First-principles data

Within DFT-LDA, ordered Sr0.5Ca0.5Si0.5Ge0.5N (#6) (remark: doubtful: it includes the strain energy of another functional's geometry) is found to have a formation energy referenced to the P21/m phases of SrCaGe2N2 and SrCaSi2N2 of 5.835 meV/atom.